DFT results

compound	symmetry	system	theory	average DOS within approximately ±0.2 eV of the Fermi level [states/eV per atom]
NbO$_{6}$SnSrTi	F$\bar{4}$3m, cubic	-1.5% biaxial strain in the (001) plane	WC	0.252
MoPtS$_{4}$	-	freestanding sheet	WC	0.506